r2SCAN run on FeNi6Al (P4/mmm) finished: incompressibility = 206 GPa
HSE06 run on C30H28N2O4 (P-1, No. 2) finished: calculated energy band gap = 3.53 eV